With PBEsol ΔSCF on r²SCAN+rVV10 geometries, we obtain for a surface Ta atom (bonded to 10 Ta, and to Mo and 2 Cl of the adsorbate; level with the adsorbate-free surface's top heavy atom; one of 2 alike) beside intact adsorbed MoCl5 on bare Ta(110) (coverage 0.81 per nm²) (remark: its lab check passed, but had no case like this; at best metastable, as a reacted form is lower) a core-level Ta 4f7/2 binding energy (from the Fermi level, calibrated to one measured line) of 22.05 eV and a core-level Ta 4f7/2 binding-energy shift (relative to the substrate's own line) of 0.48 eV.